{"formula": "Tl₂PdClBr₃", "sg": "#38", "xc": "SCAN+rVV10", "heat of formation [eV/atom]": -0.9}